Simulation summary

vacancy-compensated Ba-doped Pca2₁ ZrO2, Ba on 3.12% of cation sites and vacancies on 1.56% of O sites, (001) epitaxial film, -1% biaxial strain, alloy modeled by one Zr31BaO63 SQS / r2SCAN+rVV10 / effective coordination number around Ba 6.9 / average first-shell bond length of Ba 2.593 Å / effective coordination number around Zr 6.6 / average first-shell bond length of Zr 2.137 Å / effective coordination number around O 3.3 / average first-shell bond length of O 2.136 Å
P21/c monoclinic phase of Hf0.5Zr0.5O2 with Ba dopants at 3.12% of cation sites and charge-neutralizing O vacancies at 1.56% of sites, film constrained in plane to the (001) net of the polar phase, biaxially strained by +1%, own lowest-energy orientation, alloy modeled by one Zr16Hf15BaO63 SQS / r2SCAN+rVV10 / effective coordination number around Ba 5.9 / average first-shell bond length of Ba 2.561 Å / effective coordination number around Hf 6.7 / average first-shell bond length of Hf 2.132 Å / effective coordination number around Zr 6.6 / average first-shell bond length of Zr 2.147 Å
superlattice of alternating (001) layers of perovskite SrTiO3 and BaZrO3, 1 cation layers alternating with 1, unstressed Pc phase / r2SCAN+rVV10 (remark: not checked against measurements) / effective number of nearest neighbors around Ba 10.8 / maximum displacement of barium atoms from their ideal sites 0.14 Å / average bond length dav of Ti 1.931 Å / shortest Ti bond length 1.858 Å / effective number of nearest neighbors around Ti 4.9 / maximum displacement of titanium atoms from their ideal sites 0.21 Å
perovskite SrTiO3 with 4 Ba for Sr in 8 formula units, one quasi-random cell, stress-free, space group Cc / r2SCAN+rVV10 (remark: not checked against measurements) / effective number of nearest neighbors around Ba 11.9 / maximum displacement of barium atoms from their ideal sites 0.07 Å / average bond length dav of Ti 1.955 Å / shortest Ti bond length 1.882 Å / effective number of nearest neighbors around Ti 5.6 / maximum displacement of titanium atoms from their ideal sites 0.15 Å